Task: estimate the r2SCAN result for Sr4InGa2 (R-3m).
Answer: atomic volume 34.8 Å3/atom

Task: estimate the r2SCAN result for tetragonal HfAu2 (#139).
Answer: atomic volume 18.4 Å3/atom

Task: estimate the r2SCAN result for hexagonal Y3Rh9Sn3Ge2 (#189).
Answer: atomic volume 17.2 Å3/atom

Q: What does r2SCAN give for Ti2Pt3Si4 (Cmce)?
A: The atomic volume is 14.8 Å3/atom.